DFT results

Q: What does r2SCAN meta-GGA give for Zn on the In site (ZnIn) (next to 1 As and 3 P) in In₆P₅As (space group C222) (1 of 12 replaced)?
A: The unit-cell parameter a is 5.884 Å, the b is 17.74 Å, the unit-cell parameter c is 5.894 Å, the ⟨dNN⟩ (dopant site, 4-fold coordination) is 2.418 Å and the volumetric strain based on volume per atom is -2.147 %.

Task: estimate the PBE+D3(BJ) result for Sb on the S site (SbS) in Ga₄Te₂SeS (space group P3m1) (1 of 4 replaced).
Answer: unit-cell parameter a 3.935 Å, unit-cell parameter c 16.01 Å, ⟨dNN⟩ (dopant site, 3-fold coordination) 2.629 Å and volumetric strain based on volume per atom 1.345 %